DFT results

crystal	symmetry	functional	remark	highest zone-center phonon frequency [cm-1]
Cs2LiIrCl6	P-3m1	PBEsol	without LO-TO splitting	328